Calculated properties

At the r²SCAN+rVV10 level, I3 Nb1 (C2/c, no. 15) shows an enthalpy of formation of -0.59 eV atom⁻¹. According to r²SCAN, Bi5Ge2O12 (C2/m) has an energy above hull (E_hull) of 85 meV/atom, a cohesive energy of 4.19 eV atom⁻¹ and an E_form (SOC) of -1.256 eV atom⁻¹. According to r²SCAN+rVV10, alpha-Li2IrO3 (C2/m, no. 12) has a volume per atom of 8.8 A^3/atom. According to r²SCAN+rVV10 shifted to the HSE06 gap, Br3 Cl4 Cs3 Ge2 (Imm2, no. 44) has an α_direct at λ = 589 nm of 4.5 per μm and an ideal solar cell efficiency for a 0.5 μm thick absorber with direct absorption only of 27.7 %. At the r²SCAN level, TlAgRhF6 (P312) shows an enthalpy of formation of -1.71 eV atom⁻¹. According to r²SCAN+rVV10, zinc-blende AlSb(100)/orthorhombic In4Se3(010) has an interfacial dipole of 0.12 eV. At the r²SCAN level, Au1 Ba2 Ge1 Si2 (Fmmm, no. 69) shows a V_zz at the Au nucleus of 41.9 ×10²¹ V/m², a η of the EFG at Au of 0.40, an Au quadrupolar coupling magnitude of 554 MHz and a maximum gold nuclear quadrupole resonance (NQR) frequency of 284 MHz. At the r²SCAN+SOC level, holes in CaTa4O11 (P6322) shows a maximum power factor per unit relaxation time (PF/τ) at 600 K of 18 ×10¹⁰ W/(m K² s). According to r²SCAN with HSE06 band edges, an iron atom occupying an indium lattice site (Fe_In) in Al1 In3 N4 (Cm, no. 8) (crystallographic site 2a located at 0, 0, 0) has a (2+/+) defect level above the top of the valence band of 0.28 eV. At the r²SCAN level, Ge2 Ir1 Ru1 Yb1 (I-4m2, no. 119) shows a V_zz at the Ru nucleus of 1.45 ×10²¹ V/m², a Ru quadrupolar coupling magnitude of 16.2 MHz, a maximum ruthenium nuclear quadrupole resonance (NQR) frequency of 4.85 MHz, a V_zz at the Ir nucleus of 12.0 ×10²¹ V/m² and a η of the EFG at Ir of 0.00. According to r²SCAN, Au2 F12 Zn1 (C2/c, no. 15) has a V_zz at the Au nucleus of -2.90 ×10²¹ V/m² and a η of the EFG at Au of 0.31. At the r²SCAN+SOC level, F15 V1 Zr3 (R-3c, no. 167) shows a magnetocrystalline anisotropy constant of -0.088 MJ/m³ and an E_MCA of -0.13 meV per magnetic atom.